{"formula": "ferroelectric orthorhombic HfO₂", "case": "complex formed by a Ta substitutional on Hf and a La substitutional on Hf, charge -1, spin 1/2, about C1 symmetry, nucleus: Hf with 7 O at 2.04 to 2.23 Å, 3.5 Å from the atom with the most spin", "xc": "PBEsol on HSE06 geometries", "remark": "the electron may be partly the host's own", "∫(ρ↑ − ρ↓) dV over the atom's Voronoi cell [electrons]": 0.007}
{"formula": "cubic Sc2O3", "sg": "Ia-3", "case": "interstitial Co", "xc": "DD-RSH-CAM", "remark": "a lower state may be missing; less sure for a partly filled d or f shell; a charge may not be stable; the host's gap may be too wide; this method missed its lab check", "(2−/3−) defect level above the top of the valence band [eV]": 7.26, "(2−/3−) defect level below the bottom of the conduction band [eV]": 0.02}
{"formula": "reaction NiCp(NO)* → Ni(NO)* + (Cp)* on Ni/Si-terminated NiSi(111) precovered with 2.6 Si per nm²", "case": "supercell area of 1.16 nm²", "xc": "harmonic transition-state theory on r2SCAN+rVV10//rev-vdW-DF2", "remark": "the same calculation in rev-vdW-DF2 missed its lab check on clean surfaces' barriers; an adsorbed state may be short-lived; the path may rise further; only an estimate, as no saddle converged; may be too fast, as any rise to the separated fragments isn't counted", "log10(kf/s⁻¹) at 200 °C": 1.6, "log10(kf/s⁻¹) at 300 °C": 3.7, "log10(kf/s⁻¹) at 400 °C": 5.1}
{"formula": "(0001) slab in vacuum with 6 cation layers cleaved from bulk wurtzite ZnO (space group P6_3mc)", "case": "(2×2) surface cell, OH⁻ on the positive face and H⁺ on the negative face, 3 of each added per 36 Å²", "xc": "r2SCAN+rVV10", "remark": "not checked against measurements", "cation Bader charge averaged over cation layer 1 (layer 1 at the positive polar face) [e]": 1.35, "cation Bader charge averaged over cation layer 2 (layer 1 at the positive polar face) [e]": 1.27, "cation Bader charge averaged over cation layer 3 (layer 1 at the positive polar face) [e]": 1.26, "cation Bader charge averaged over cation layer 4 (layer 1 at the positive polar face) [e]": 1.26, "cation Bader charge averaged over cation layer 5 (layer 1 at the positive polar face) [e]": 1.25, "cation Bader charge averaged over cation layer 6 (layer 1 at the positive polar face) [e]": 1.24}
{"formula": "amorphous In-Ga-Zn oxide (In:Ga:Zn = 3:2:1)", "case": "Ga atom (bonded to 4 O at 1.82 to 1.87 Å) (the higher in coupling of 2 such), defect-free, quenched sample 6", "xc": "HSE06 on r2SCAN geometries", "remark": "such values missed their lab check; a learned potential made the glass", "⁷¹Ga NMR quadrupolar coupling parameter C_Q [MHz]": 20.4}
{"formula": "a-SiBCN containing 8 at.% H (Si₂₈B₂₄N₅₄C₈H₁₀ cell)", "case": "reaction Si-C + CH3OH → Si-OCH3 + H-C of one molecule with one Si-C bond, one site chosen for a low TS energy: bond length 1.82 Å, Si under attack bound to 3 N and 1 C, departing C bound to 1 B and 2 Si at 106° and 133° from the bond", "xc": "r2SCAN+rVV10", "remark": "this method missed its lab check on reaction energies; the glass is a bond-switching model; other bonds change too; this glass's gap and easiest reactions may be those of defects; the attacked bond doesn't fully break; counted from a lower form of the glass", "change in Gibbs free energy on reaction at 1 bar per gaseous species and 25 °C [eV]": -0.40, "change in Gibbs free energy on reaction at 1 bar per gaseous species and 400 °C [eV]": 0.28, "change in Gibbs free energy on reaction at 1 bar per gaseous species and 900 °C [eV]": 1.15}
{"formula": "reactant complex of the gas-phase ligand exchange Cu(dmap)2 + SiH3N(CH3)2 → Cu(N(CH3)2)(dmap) + SiH3OCH(CH2N(CH3)2)(CH3)", "case": "doublet; dmap: 1-dimethylamino-2-propoxide", "xc": "r2SCAN-D4//ωB97X-D3(BJ)", "remark": "not checked against measurements", "enthalpy at 298 K with respect to the infinitely separated reactants [kJ/mol]": -21.2}
{"formula": "the aqueous oxidation of the Al-P bond of Al(OH)2(H2O)-PH2 (a cluster model of AlP) by H2O2", "case": "3 further explicit waters, etchant at 1 mol/L, multistep oxidation", "xc": "LC-ωPBE-D3(BJ)/SMD//B3LYP-D4", "remark": "this method missed its lab check; B3LYP-D4 and ωB97M-V disagree, so the saddle may be misplaced; the metal has fewer neighbors than in many solids, so may react far more easily than its film; the metal may hold too few waters; ωB97M-V's barriers on metals are below measured ones", "activation free energy at 25 °C (largest rise from the reactants or any earlier minimum) [kJ/mol]": 95.8, "log10 of the per-bond transition state theory rate in s⁻¹ at 25 °C in 1 M etchant": -4.0}
{"formula": "a Si vacancy near the interface of SiO2 on Si(001) (model 3)", "case": "4.9 Å into the Si from interface 1, at a site bonded to 4 Si", "xc": "HSE06 hybrid DFT", "remark": "one site in one model", "net spin polarization N↑ − N↓ in charge state +2 [μB]": 0.00, "smallest Si-Si interatomic distance across the vacant site (charge state +2) [Å]": 2.95}
{"formula": "activated complex in the gas-phase protolytic reaction between PtF₆ and CH₃SH that yields Pt(CH₃S)F₅ and HF", "case": "step 2 of 2 on the triplet surface", "xc": "ωB97X-D3(BJ)", "platinum–fluorine distance for the bond that the reaction cleaves [Å]": 2.45, "Pt-F MBO (bond broken on reaction)": 0.20, "hydrogen–sulfur distance for the bond that the reaction cleaves [Å]": 3.44, "H-S MBO (bond broken on reaction)": 0.00, "Pt-S bond distance (bond that forms during the reaction) [Å]": 2.62, "Mayer bond order of the Pt–S bond formed in the reaction": 0.36}
{"formula": "amorphous In-Ga-Zn oxide (In:Ga:Zn = 1:2:1)", "case": "18 In atoms, defect-free, quenched sample 5", "xc": "r2SCAN meta-GGA", "remark": "such values missed their lab check, which had only other elements; a learned potential made the glass", "site-averaged absolute value of C_Q for ¹¹⁵In (all In sites) [MHz]": 240, "mean absolute ¹¹⁵In C_Q of the 10 InO5 sites [MHz]": 266, "mean absolute ¹¹⁵In C_Q of the 7 InO6 sites [MHz]": 208}
{"formula": "a-GaZnO (Ga:Zn = 5:1)", "case": "O atom (bonded to 3 Ga; 3.43 Å from the defect) at interstitial H (charge -1; as a hydroxyl; nearest metals Ga at 2.5 Å, Ga at 2.8 Å, Ga at 2.8 Å, Ga at 2.8 Å and Zn at 3.2 Å)", "xc": "LAK on r2SCAN geometries", "remark": "such values missed their lab check; a learned potential made the glass; metals trap two of the electrons", "electric quadrupole coupling constant C_Q of the O-17 nucleus [MHz]": 3.72}
{"formula": "cubic SiC", "sg": "F-43m", "case": "B on C's site at the Si core of the Lomer edge dislocation, Burgers vector 1/2⟨110⟩, line along ⟨110⟩, glide plane (001), core structure: 5/7 ring, one defect per 12.3 Å of line", "xc": "r2SCAN meta-GGA", "remark": "this method missed its lab check in Si; the crystal between the cell's cores is strongly sheared", "binding energy to the dislocation (positive = attractive) at a Fermi level 0.34 eV above the VBM [eV]": 1.95, "binding energy to the dislocation (positive = attractive) at a Fermi level 1.66 eV above the VBM [eV]": 1.63}
{"formula": "trigonal V₂N", "sg": "P-31m", "case": "Au substitutional on N, lowest-energy inequivalent site", "xc": "RPBE on r2SCAN geometries", "remark": "not checked against measurements", "E_sol(Au) vs. bulk Au and N₂ [eV]": 7.26}
{"formula": "diffusion of the pair of substitutional Mg and a vacancy on Al sites in bulk θ-CuAl2", "xc": "DFT (PBEsol)", "remark": "not checked against measurements", "activation energy for migration [eV]": 0.98}
{"formula": "gas-phase oxidative addition NbHCp2 + H2O → NbH2Cp2(OH)", "xc": "PW6B95-D3(BJ) on a saddle from the learned potential OrbMol-v2", "remark": "not checked against measurements; DFT didn't confirm this saddle", "electronic energy of the transition state with respect to the separated reactants, triplet pathway [kJ/mol]": 228.8}
{"formula": "splitting of Ge(OH)₃-OSiH₃ (model cluster for the oxide of SiGe) at its Ge–O bond with OH⁻ as the etchant in aqueous medium", "case": "4 extra explicit H2O, [etchant] = 1 M, associative pathway", "xc": "r2SCAN-D4/SMD//B3LYP-D4", "remark": "this method missed its lab check", "ΔG of the reactant complex vs. separated reactants (25 °C) [kJ/mol]": -17.0, "G(TS1) − G(separated reactants) for Ge–O formation at 25 °C [kJ/mol]": 6.2, "free energy of intermediate 1 (adduct) at 25 °C with respect to the separated reactants [kJ/mol]": -0.3, "G(INT2, adduct) − G(separated reactants) at 25 °C [kJ/mol]": -31.3, "ΔG(separated reactants → Ge-O cleavage TS3) at 25 °C [kJ/mol]": -6.4, "relative free energy of the product complex (PC) at 25 °C, with the sum of the isolated reactants set to zero [kJ/mol]": -31.2}
{"formula": "a-SiOₓ (x = 1.75, Si₄₀O₇₀ model)", "case": "reaction Si-Si + NH3 → Si-NH2 + H-Si of one molecule with one Si-Si bond, one 2.37 Å bond screened for low saddle-point energy, nearest neighbours 3 O plus 1 Si for the attacked Si and 3 O plus 1 Si for the leaving Si, whose remaining bonds lie 107°, 110° and 112° from this one", "xc": "PBE0-D3(BJ) on r2SCAN+rVV10 geometries", "remark": "the glass is a bond-switching model", "calculated electronic gap of the cell at k = 0 before the gas molecule enters [eV]": 6.54, "calculated supercell band gap at Γ with the unreacted molecule nearby [eV]": 6.58, "calculated Γ-point band gap of the cell at the transition state [eV]": 4.73, "calculated supercell band gap at Γ in the product state [eV]": 6.69}
{"formula": "hexagonal MoC", "sg": "P-6m2", "case": "Zn at an interstitial site", "xc": "r2SCAN meta-GGA", "remark": "not checked against measurements", "Zn defect formation energy (reference: elemental bulk Zn) [eV]": 6.57}
{"formula": "clean palladium (111) surface", "case": "ordered monolayer of the thiol C10H5F17S (R-SH → RS* + ½ H2, R = 1H,1H,2H,2H-perfluorodecyl), molecular coverage 3.05 nm⁻², 1 per periodic cell", "xc": "rev-vdW-DF2", "remark": "this kind of calculation missed its lab check; r2SCAN+rVV10's magnetism here may be an artefact", "z_max(molecules) − z_max(uncoated surface), excluding H atoms [Å]": 12.1}
{"formula": "InP", "case": "Cr substitutional on In, net magnetization 3 μB (q = 0), 4 μB (q = -1)", "xc": "DD-r2SCAN", "(0/−) defect level above the top of the valence band [eV]": 0.94, "(0/−) defect level below the bottom of the conduction band [eV]": 0.54, "measured": "InP (F-43m): defect level above the valence band 0.96 eV (for Cr, deep acceptor), defect level below the conduction band 0.4 eV (for Cr, deep acceptor, approximate)"}
{"formula": "GaP", "case": "H at an interstitial site, defect charge +1, point group C3v", "xc": "RPBE at r2SCAN's lattice", "H-P bond distance at the defect in the 64-site cell with one k-point [Å]": 1.424}
{"formula": "SiO₂(101) (α-cristobalite, 4.9 single silanols/nm²)", "case": "band of the O-H stretch of weakly hydrogen-bonded OH bonded to Si (the 2nd highest in wavenumber of 3 such; one mode per cell) at the reacting site after the step Hf-O-H* + ZrCl4 → Hf-O-ZrCl3* + HCl (earlier: HfCl4 binds at O-H and loses Cl as HCl, then H2O replaces the grafted group's Cl with OH, releasing HCl (three times)), 1.6 nm² surface cell", "xc": "r2SCAN+rVV10", "remark": "the product may have lower forms", "average length of the stretching bonds [Å]": 0.968, "longitudinal Cartesian force constant between the bonded atoms [eV/Å²]": 46.7, "hydrogen-bonding distance r(H···Cl) [Å]": 2.42}
{"formula": "an O vacancy near the interface of amorphous Al2O3 on monolayer MoS2", "case": "6.3 Å into the amorphous Al2O3 from interface 2, at a site bonded to 3 Al", "xc": "HSE06+D3(BJ)", "remark": "one site in one model", "net spin polarization N↑ − N↓ in charge state +1 [μB]": 1, "smallest Al-Al interatomic distance across the vacant site (charge state +1) [Å]": 2.95, "max. Hirshfeld spin per atom (Al, q = +1) [μB]": 0.37}
{"formula": "gas-phase ligand-exchange reaction SiBr₄ + SiH₂Cl₂ → SiHBr₃ + SiHBrCl₂", "xc": "PW6B95-D3(BJ)//ωB97X-D3(BJ)", "remark": "not checked against measurements", "activation enthalpy ΔH‡ at 298 K for the singlet pathway from isolated reactants [kJ/mol]": 163.9}
{"formula": "O/1T-PtS₂ monolayer (single adatom)", "xc": "transition-state theory on PBEsol", "remark": "the same calculation in r2SCAN+rVV10 missed its lab check on barriers; the prefactor is assumed, and may be tenfold off", "hopping rate per path in the easiest direction at 25 °C [s⁻¹]": 1.2e-26, "hopping rate per path in the easiest direction at 100 °C [s⁻¹]": 8.9e-19, "hopping rate per path in the easiest direction at 250 °C [s⁻¹]": 9.3e-10, "hopping rate per path in the easiest direction at 400 °C [s⁻¹]": 9.9e-05}
{"formula": "Cl-segregated Ru(0001)/α-quartz SiO₂(0001) coincidence interface, O-terminated", "case": "0.82 nm² of interface per solute atom, surface cell ratio 13:4, relative rotation 13.9°, residual SiO₂ strain -0.9% / -0.9%", "xc": "r2SCAN meta-GGA", "remark": "this method missed its lab check; an idealized interface, with no sites tried inside the SiO2; a lower, rearranged form isn't counted; may depend strongly on the coverage; the fracture surfaces are metastable; the bare oxygen-rich face may have a lower form", "Rice-Wang embrittlement energy per solute atom, signed negative for embrittlers and positive for cohesion enhancers, solute ending up on the Ru fracture surface [eV]": -2.68, "change in work of separation per unit area (solute on the Ru fracture surface) [J/m2]": -0.52}
{"formula": "amorphous mixed oxide of indium, gallium and zinc in the atomic proportions 1:3:6", "case": "In atom (bonded to 5 O; 2.87 Å from the defect) at an O vacancy holding two H (charge 0; as two H on metals; the missing O was bonded to 3 In and 1 Zn; nearest metals Zn at 2.3 Å, In at 2.3 Å, In at 2.4 Å, In at 2.5 Å and In at 3.0 Å)", "xc": "HSE06 on r2SCAN geometries", "remark": "such values missed their lab check, which had only other elements; a learned potential made the glass", "¹¹⁵In nuclear quadrupole coupling constant (C_Q) [MHz]": 149}
{"formula": "Fe interstitial in a-Al₂O₃", "case": "q = +1, midgap Fermi level, mean over the most stable site in each supercell", "xc": "PBEsol on r2SCAN geometries", "remark": "not checked against measurements; a learned potential made the glass", "solution energy with respect to elemental bulk Fe [eV]": 2.29, "incorporation energy relative to an isolated Fe atom [eV]": -3.37}
{"formula": "free-standing (100) slab of polar orthorhombic (Pca21) ZrO₂ with 6 cation layers", "case": "polar axis: c, adsorbed NH₃: 1 per face, cell area: 26 Å²", "xc": "HSE06 on r2SCAN+rVV10 geometries", "remark": "not checked against measurements; the bare film is only metastable; sensitive to the arrangement of H", "ionization energy shift with respect to the bare film (referenced to the bulk band edge, average of both faces) [eV]": -1.11}
{"formula": "cleavage of H₂O* into OH* and H* on the (10-15) face of ruthenium predosed with 2.4 Me-amd per square nanometre", "case": "1.69 nm² cell, Me-amd: N,N'-dimethylacetamidinate", "xc": "optB88-vdW//rev-vdW-DF2", "remark": "the same calculation in rev-vdW-DF2 missed its lab check on clean surfaces' barriers", "intrinsic activation energy of the surface step, from the adsorbed reactant [eV]": 0.69, "reverse barrier height, Eb,rev, from products at infinite separation on the surface [eV]": 1.33}
{"formula": "cubic CeO₂", "case": "Au substitutional on Ce, chemical potentials referenced to the elemental phases", "xc": "HSE06 hybrid DFT", "remark": "a lower state may be missing; a hybrid suits this metal reservoir poorly; not checked against measurements", "defect formation energy ΔHD,q (q = -3, EF = EV) [eV]": 21.09}